Calculated properties

Task: estimate the phonons alone in r²SCAN, at 300 K result for the Li-Y-In compound Li2YIn in Fm-3m.
Answer: mean free path of conduction electrons at 300 K with the r2SCAN meta-GGA 10.5 nm